DFT results

A substitutional Al impurity at the Mg site complexed with a H interstitial ($\mathrm{Al_{Mg}}$–$\mathrm{H_{i}}$) in rocksalt magnesium oxide (charge +1, spin 1/2, about Cs symmetry, nucleus: Mg with 1 H at 1.91 Å and 6 O at 2.08 to 2.18 Å, 1.91 Å from the atom with the most spin) was studied in PBEsol on HSE06 geometries (remark: this charge is never the stable one), where its ²⁵Mg nuclear quadrupole coupling constant equals -0.77 MHz and its integrated spin magnetization in the atom's Voronoi volume equals -0.001 electrons.